Simulation summary

| Formula | Symmetry | Functional | Result |
|---|---|---|---|
| MoFeF<sub>5</sub> | C2/c, no. 15 | r2SCAN+U | hole mass (along b) 7.2 m_e; hole mass (along c) 11 m_e |
| BiPt4Te8 | R-3m | r2SCAN+rVV10 | field gradient Vzz (Bi) -25.3 ×10²¹ V/m²; field gradient's asymmetry (Bi) 0.00; quadrupole coupling size (Bi) 258 MHz; highest NQR line (Bi) 42.9 MHz |